Calculated properties

crystal & symmetry & theory & result \\
\hline
MoRhPt₃ & #8 & r²SCAN & ρλ figure of merit along the worst transport axis 19.9 ×10⁻¹⁶ Ω m² \\
Ta₄MoSe₁₀ & #8 & r²SCAN+rVV10 & ρλ figure of merit along the worst transport axis 142 ×10⁻¹⁶ Ω m²; transport spin polarization Pt 59 % \\
La₂MnCo₂ & #71 & r²SCAN & ρλ figure of merit along the worst transport axis 33.3 ×10⁻¹⁶ Ω m² \\
YScFe4B4 & P4/mmm & r²SCAN & ρλ figure of merit along the worst transport axis 78.2 ×10⁻¹⁶ Ω m² \\
NiTi2S4 & C2/m & r²SCAN & ρλ figure of merit along the worst transport axis 40.9 ×10⁻¹⁶ Ω m²; transport spin polarization Pt -21 % \\
Sc₃Rh₂PdSn₃ & #189 & r²SCAN & ρλ figure of merit along the worst transport axis 55.1 ×10⁻¹⁶ Ω m² \\
Ce₂PuN₂Te₂ & #12 & r²SCAN & ρλ figure of merit along the worst transport axis 184 ×10⁻¹⁶ Ω m²; transport spin polarization Pt 100 % \\
PdAg₂F & #123 & r²SCAN & ρλ figure of merit along the worst transport axis 71.5 ×10⁻¹⁶ Ω m² \\